According to harmonic transition-state theory on RPBE//rev-vdW-DF2, CH3CH2CH3* → CH3CH2CH2* + H* on the Al-terminated D0₂₃ ZrAl3(110) surface (remark: the reactant is unbound in this method, so this means little) has a base-10 logarithm of the forward reaction rate constant in s⁻¹ at 200 °C of -3.1, a base-10 logarithm of the forward reaction rate constant in s⁻¹ at 300 °C of -0.5 and a base-10 logarithm of the forward reaction rate constant in s⁻¹ at 400 °C of 1.3.

According to harmonic transition-state theory on rev-vdW-DF2, the reaction Mo(CH2CHCH2)4* + O* → Mo(CH2CHCH2)3* + CH2CH(CH2)O* on Mo(110) precovered with 9.1 O per nm² (slab area 1.75 × 10⁻¹⁴ cm² per cell) (remark: this method missed its lab check on clean surfaces' barriers; the barrier may be far too high, as the path may not begin at the reactant's lowest pose; the path's real top is probably higher; only an estimate, as no saddle converged; may be too fast, as any rise to the separated fragments isn't counted) has a log10 of the forward rate coefficient in s⁻¹ per surface site at 200 °C, for unit coverages of the reactants of -13.8, a log10 of the forward rate coefficient in s⁻¹ per surface site at 300 °C, for unit coverages of the reactants of -9.0 and a log10 of the forward rate coefficient in s⁻¹ per surface site at 400 °C, for unit coverages of the reactants of -5.6.

At the harmonic transition-state theory on r2SCAN+rVV10//rev-vdW-DF2 level, the reaction Ru(CH2CHCH2)2(cod)* → Ru(CH2CHCH2)(cod)* + CH2CHCH2* on Ru(0001) precovered with 7.5 NH per nm² (1.59 nm² cell, cod: 1,5-cyclooctadiene) (remark: the same calculation in rev-vdW-DF2 missed its lab check on clean surfaces' barriers; the layer has a lower arrangement that the search missed; may be too fast, as any rise to the separated fragments isn't counted) shows a base-10 logarithm of the forward reaction rate constant in s⁻¹ at 200 °C of -0.6, a base-10 logarithm of the forward reaction rate constant in s⁻¹ at 300 °C of 1.9, a base-10 logarithm of the forward reaction rate constant in s⁻¹ at 400 °C of 3.6 and a log10(sr) at 300 °C, with sr the reactive sticking coefficient without blocking by the layer of -6.2.

At the harmonic transition-state theory on RPBE//rev-vdW-DF2 level, N2H4(a) → NH2NH(a) + H(a) on Ir(111) precovered with 1.9 hexafluoroacetylacetonato ligands/nm² (1.61 nm² cell, hfac: hexafluoroacetylacetonate) (remark: the barrier may be too high, as the path starts above the reactants' lowest state) shows a base-10 logarithm of the forward reaction rate constant in s⁻¹ at 200 °C of 5.7, a base-10 logarithm of the forward reaction rate constant in s⁻¹ at 300 °C of 7.0, a base-10 logarithm of the forward reaction rate constant in s⁻¹ at 400 °C of 8.0 and a log10 of the site-normalized backward rate constant in s⁻¹ at unit coverages, 300 °C of 4.4.